WC predicts that Na2HgSiS4 (space group I-42m) has a formation enthalpy of -0.78 eV/atom.